Simulation summary

0.5 ML O(3-fold hollow)/Mo(110)-(2×1), O atom (bonded to H and C; donating an H bond to O) of intact adsorbed acetic acid, coverage 0.89 per nm² by RPBE ΔSCF on r2SCAN+rVV10 geometries (remark: not checked against measurements) → XPS chemical shift of O 1s vs. O bonded to H and C in the free AcOH molecule, corrected by adding the adsorbate-free surface's work function -1.75 eV
the gas-phase dissociative ionization e⁻ + WHF4 → WF4 + H⁺ + 2 e⁻ by B2GP-PLYP-D3(BJ)//ωB97X-D3(BJ) (remark: not checked against measurements) → thermochemical reaction threshold ΔE(0 K) 15.83 eV
clean C54 TiSi2(001) surface, F atom (bonded to C, and to Ti of the surface) of intact adsorbed CHF3, coverage 0.64 per nm² by r2SCAN+rVV10 (remark: the thin slab distorts; the surface is metastable, as it has a lower form) → fluorine–carbon bond length 1.39 Å, r(F_ads–Ti_surf) 2.28 Å, height above the topmost non-hydrogen atom of the adsorbate-free surface 2.3 Å
1T-ZrS2 monolayer, free-standing, with one top-side S point vacancy and one Sc atom by RPBE on r2SCAN+rVV10 geometries (remark: not checked against measurements; may not be converged; a trap on the path costs more to leave) → through-sheet diffusion barrier from above, starting at the landing site 1.20 eV, through-sheet diffusion barrier from below, starting at the landing site 1.48 eV
a-InGaZnO (In:Ga:Zn = 4:2:3), In atom (bonded to 4 O; to 5 O without the defect; 2.93 Å from the defect) at an O vacancy holding one H (charge +1; as H on metal; the missing O was bonded to 2 In and 1 Ga; nearest metals Ga at 1.6 Å, In at 2.1 Å, In at 2.9 Å, In at 3.1 Å and Ga at 3.2 Å) by r²SCAN (remark: such values missed their lab check, which had only other elements; a learned potential made the glass) → ¹¹⁵In quadrupolar coupling constant C_Q 254 MHz, EFG asymmetry parameter η 0.46
a-InGaZnO (In:Ga:Zn = 5:1:6), In atom (bonded to 6 O at 2.10 to 2.30 Å), defect-free, quenched sample 3 by HSE06 on r2SCAN geometries (remark: such values missed their lab check, which had only other elements; a learned potential made the glass) → ¹¹⁵In quadrupolar coupling constant C_Q -93 MHz
gaseous WH2Cl4⁻, doublet, anion of: tetrachlorodihydridotungsten by ωB97X-D3(BJ) → highest chlorine atomic spin population (Hirshfeld) 0.09
T-phase (P42/nmc) ZrO2 (100) film with 8 layers of metal ions and vacuum on both sides, indexed on a 3.6 × 3.6 × 5.2 Å cell, bare by r2SCAN+rVV10 (remark: not checked against measurements; the film left that phase as it relaxed, and what it became depends on the search; the k-mesh can miss a band edge) → ionization energy averaged over both surfaces 6.00 eV, electron affinity E_vac − EC (avg. of both sides) 1.98 eV, computed bandgap (counting any surface states) 4.02 eV